Calculated properties

rearranged, otherwise bare β-Si$_{3}$N$_{4}$(0001) slab with Cl adatoms at an areal density of 2.7 nm⁻², reaction 1/2 Cl2(g) → Cl(surface), periodic surface cell, 1.50 nm² in area by r2SCAN+rVV10 (remark: not checked against measurements; a rebuilt layer, which a real surface needn't reach; its edge-sharing tetrahedra may be unusually reactive) -> average ΔE of reaction over the coverage range from zero to the present coverage -2.35 eV
amorphous In-Ga oxide (In:Ga = 3:1), In atom (bonded to 5 O; 3.67 Å from the defect) at interstitial H (charge -1; as H on metal; nearest metals In at 1.9 Å, In at 2.0 Å, Ga at 2.7 Å, In at 3.2 Å and In at 3.2 Å) by r2SCAN (remark: such values missed their lab check, which had only other elements; a learned potential made the glass; usually not the lowest form at this charge; includes a lasting rearrangement of the glass; the sign means little, as η is near 1) -> ¹¹⁵In C_Q -277 MHz, quadrupolar asymmetry 0.94
amorphous indium-zinc oxide (1:2 In:Zn), Zn atom (bonded to 4 O; 2.78 Å from the defect) at an O vacancy (charge +2; the missing O was bonded to 2 In and 2 Zn; nearest metals In at 2.2 Å, Zn at 2.2 Å, In at 2.3 Å, Zn at 2.8 Å and Zn at 3.4 Å) by HSE06 on r2SCAN geometries (remark: such values missed their lab check; a learned potential made the glass) -> QCC C_Q for Zn-67 26.1 MHz
clean Pt(111), ordered monolayer of the carboxylic acid C9H18O2 (R-COOH → RCOO* + ½ H2, R = octyl), 3.75 molecules/nm², 1 per cell by r2SCAN+rVV10 on rev-vdW-DF2 geometries (remark: not checked against measurements) -> monolayer formation energy per molecule from the uncoated substrate and the vapor (negative values favorable) -0.95 eV, surface work function prior to functionalisation 5.85 eV
amorphous phase of TiO$_{2}$, reaction Ti-O + HCl → Ti-Cl + H-O of one molecule with one Ti-O bond, for one representative 2.03 Å Ti–O bond, attacked Ti coordinated by 6 O, leaving O by 3 Ti, at 107° and 118° to the breaking bond by r2SCAN on r2SCAN+rVV10 geometries (remark: the same calculation in r2SCAN+rVV10 missed its lab check on reaction energies; a learned potential made the glass; other bonds change too; the search is unsure in glasses with a metal; the molecule splits at another bond first) -> net reaction energy E$_{rxn}$ (reference: molecule in vacuum and empty glass matrix, negative values favorable) 1.62 eV
slab model of the orthorhombic Pca21 Hf$_{0.5}$Zr$_{0.5}$O$_{2}$ (101) surface (free-standing, 8 cation layers), polar axis along c, alternating Hf and Zr planes, 1 HCl adsorbed per 37 Å² surface cell on each side by r2SCAN+rVV10 (remark: not checked against measurements; it may have no barrier to the lower form; sensitive to the arrangement of H; only metastable) -> E$_{vac}$ at the face with positive polarisation charge referenced to E$_{vac}$ at the face with negative polarisation charge -1.93 eV
gaseous AlH(SH), name: hydrido(sulfanyl)aluminium by binary-encounter-Bethe (BEB) theory on G0W0 levels//ωB97X-D3(BJ) (remark: not checked against measurements) -> total electron ionization cross section at 10 eV 0.320 Å², total electron ionization cross section at 12 eV 1.06 Å², total electron ionization cross section at 15 eV 2.53 Å², total electron ionization cross section at 20 eV 4.78 Å², total electron ionization cross section at 30 eV 7.24 Å², total electron ionization cross section at 50 eV 8.49 Å²
the reaction Ru(CH3)Cp(CO)2* → Ru(CH3)Cp(CO)* + CO* on Ru(0001) precovered with 10.1 O per nm², 1.59 nm² cell by RPBE//rev-vdW-DF2 -> energy of the activated complex relative to the reactant in the gas phase 1.66 eV, transition-state energy relative to that on the clean surface, both referenced to the gas phase 2.10 eV